First-principles data

Crystal & Space group & Theory & Electron mean free path at 300 K [nm] \\
\hline
BaPtSn3 & I4mm, tetragonal & phonons alone in PBEsol, at 300 K & 10.9 \\
ThPdGa2 & Cmcm, orthorhombic & phonons alone in PBEsol, at 300 K & 14.6 \\
LiMgPdPt & F-43m & phonons alone in PBEsol, at 300 K & 40.7 \\
TiP-type HfAs & P63/mmc, hexagonal & phonons alone in PBEsol, at 300 K & 10.0 \\
Lu2PtZn & Fm-3m & phonons alone in PBEsol, at 300 K & 6.9 \\
NaMgIn2 & P4/nmm & phonons alone in PBEsol, at 300 K & 12.3 \\
ThCo2B2 & I4/mmm, tetragonal & phonons alone in PBEsol, at 300 K & 12.4 \\
LaAg2Si2 & I4/mmm, tetragonal & phonons alone in PBEsol, at 300 K & 16.2 \\